Compound & System & Functional & Remark & Result \\
\hline
bare monoclinic HfO$_2$(-111) slab & one impact of a neutral 15 eV Ar atom, normal impact, in-plane distance from the aim point 0.80 Å for O (depth 1.2 Å) and 1.59 Å for Hf (depth 1.2 Å), sample at 0 K, depths referenced to the topmost host atom, negative outward & r²SCAN molecular dynamics & one trajectory, not a mean & depth of the projectile (at 53.2 fs) 0.13 Å; depth of the projectile (at 75.5 fs) -0.18 Å; depth of the projectile (at 114.5 fs) -1.15 Å; depth of the projectile (at 132.5 fs) -1.68 Å; depth of the projectile (at 150.5 fs) -2.21 Å; depth of the projectile (at 186 fs) -3.25 Å \\
amorphous SiO$_2$ (1.4 free OH nm⁻²) & one impact of a neutral 25 eV Ar atom, normal impact, in-plane distance from the aim point 0.34 Å for O (depth 0.6 Å) and 1.46 Å for Si (depth 1.2 Å), sample at 0 K, depths referenced to the topmost host atom, negative outward & r²SCAN molecular dynamics & one trajectory, not a mean; a learned potential made the glass & depth of the projectile (at 1.2 fs) -2.67 Å; depth of the projectile (at 7.1 fs) -2.02 Å; depth of the projectile (at 13.1 fs) -1.38 Å; depth of the projectile (at 19.8 fs) -0.74 Å; depth of the projectile (at 21.3 fs) -0.63 Å; depth of the projectile (at 32 fs) -0.11 Å \\
bare W(100) & one impact of a neutral 15 eV He atom, incident along the normal, on a line that passes 1.27 Å from W at the top and 1.01 Å from W 1.5 Å below the top, slab at 0 K, depths below the host's highest atom, negative above it & r²SCAN molecular dynamics & one trajectory, not a mean & depth of the projectile (at 0.5 fs) -3.27 Å; depth of the projectile (at 2.9 fs) -2.62 Å; depth of the projectile (at 5.3 fs) -1.97 Å; depth of the projectile (at 7.8 fs) -1.32 Å; depth of the projectile (at 10.4 fs) -0.68 Å; depth of the projectile (at 13.5 fs) -0.07 Å \\
Si(100)-(2×1), with one F on each dimer atom & one impact of a neutral 35 eV Ar atom, incident along the normal, on a line that passes 1.31 Å from Si 2.5 Å below the top and 0.63 Å from Si 3.9 Å below the top, slab at 0 K, depths below the host's highest atom, negative above it & r²SCAN molecular dynamics & one trajectory, not a mean & depth of the projectile (at 1 fs) -3.99 Å; depth of the projectile (at 6 fs) -3.34 Å; depth of the projectile (at 11 fs) -2.69 Å; depth of the projectile (at 16.1 fs) -2.04 Å; depth of the projectile (at 21.2 fs) -1.39 Å; depth of the projectile (at 26.3 fs) -0.74 Å \\
bare Pt(111) & one impact of a neutral 14.3 eV Xe atom, incident at 45° from the normal, on a line that passes 1.30 Å from Pt at the top and 0.93 Å from Pt at the top, slab at 0 K, depths below the host's highest atom, negative above it & r²SCAN molecular dynamics & one trajectory, not a mean & depth of the projectile (at 89.9 fs) -1.67 Å; depth of the projectile (at 131.4 fs) -1.82 Å; depth of the projectile (at 171.6 fs) -2.53 Å; depth of the projectile (at 229.9 fs) -3.74 Å; depth of the projectile (at 268.9 fs) -4.54 Å \\
graphite(0001) surface & one impact of a neutral 56 eV Ar atom, launched straight down at a 0 K slab, toward a spot 0.1 Å from the middle of the widest space between top atoms, on a line 1.32 Å from one top C and 1.36 Å from a second, depths counted down from the highest host atom, negative values lying above it & r²SCAN molecular dynamics & one trajectory, not a mean & depth of the projectile (at 37.3 fs) 0.17 Å; depth of the projectile (at 78.1 fs) -0.04 Å; depth of the projectile (at 105.5 fs) -1.20 Å; depth of the projectile (at 116.1 fs) -1.76 Å; depth of the projectile (at 127 fs) -2.34 Å; depth of the projectile (at 148.8 fs) -3.54 Å \\
uncovered Cu(111) substrate & one impact of a neutral 50 eV Ar atom, normal impact, aim point at in-plane distances of 0.71 and 1.90 Å from two outermost-layer Cu atoms, sample at 0 K, depths referenced to the topmost host atom, negative outward & r²SCAN molecular dynamics & one trajectory, not a mean & depth of the projectile (at 0.6 fs) -3.96 Å; depth of the projectile (at 4.6 fs) -3.33 Å; depth of the projectile (at 8.7 fs) -2.70 Å; depth of the projectile (at 12.8 fs) -2.07 Å; depth of the projectile (at 17.7 fs) -1.34 Å; depth of the projectile (at 20.7 fs) -0.97 Å \\